Simulation summary

## CuAl₃ [R3̄m, No. 166], biaxially strained by +1% in the (112̄0) plane
DFT (PBE) results
volume: 15.3 Å³ per atom

## GeSc₂Se₂Te₂, nanosheet
DFT (LDA) results
remark: doubtful
work function: 5.69 eV